DFT results

ωB97M-V/C-PCM//B3LYP-D4 predicts that the breaking of the Si–C bond in Si(OH)3-CH2SiH3 (model cluster for SiC or SiCO) by aqueous HF (6 further explicit waters, etchant at 1 mol/L, dissociative path) (remark: this method missed its lab check) has a G_rel of the reactant complex (RC) at 25 °C, with the infinitely separated reactants set to zero of 19.6 kJ mol⁻¹, a free energy of TS1 (H transfer) relative to isolated reactants at 25 °C of 157.7 kJ mol⁻¹, a Gibbs free energy of the first intermediate (bond intact) relative to the separated reactants at 25 °C of 150.4 kJ mol⁻¹, a free energy of the second transition state (Si–C bond breaking, 2 hydrogen transfers) with respect to the isolated reactants at 25 °C of 166.4 kJ mol⁻¹, a G_rel of Int2 (bond cleaved without replacement, T = 25 °C, isolated reactants as zero) of 134.2 kJ mol⁻¹ and a Gibbs free energy of the product complex relative to the separated reactants at 25 °C of -84.2 kJ mol⁻¹.
LC-ωPBE-D3(BJ)/SMD//B3LYP-D4 predicts that Zr-O bond breaking by H3PO4(aq) in ZrO2 modeled as a Zr(OH)3-OZr(OH)3 cluster (1 further explicit water, etchant at 1 mol/L, a path on which the metal first binds the new group) (remark: this method missed its lab check; includes the metal's uptake of water; the metal may hold too few waters; forms with a further bridge, which can be much lower, were left out) has a G_rel of the reactant complex (RC) at 25 °C, with the infinitely separated reactants set to zero of -44.8 kJ mol⁻¹, a free energy of intermediate 1 (bond not yet cleaved, new ligand other than water bound to the metal) at 25 °C with respect to the separated reactants of -90.8 kJ mol⁻¹, a free energy of the hydrogen-transfer transition state TS2 with respect to the isolated reactants at 25 °C of -72.9 kJ mol⁻¹, a Gibbs free energy of the second intermediate (bond intact, new non-water ligand on the metal) relative to the separated reactants at 25 °C of -92.6 kJ mol⁻¹, a free-energy change at 25 °C on going from the isolated reactants to the third transition state (formation of the Zr-O bond) of -74.1 kJ mol⁻¹ and a third-intermediate free energy relative to infinitely separated reactants (non-water ligand added to the metal, bond still intact, T = 25 °C) of -111.2 kJ mol⁻¹.